DFT results

intermetallic La₅MgAl₄ (P4/mmm) by r2SCAN -> bulk modulus under hydrostatic loading 45.9 GPa
Ba₃Rh₄Sb₄ (barium rhodium antimonide) (Immm) by r²SCAN+rVV10 -> bulk modulus under hydrostatic loading 73.8 GPa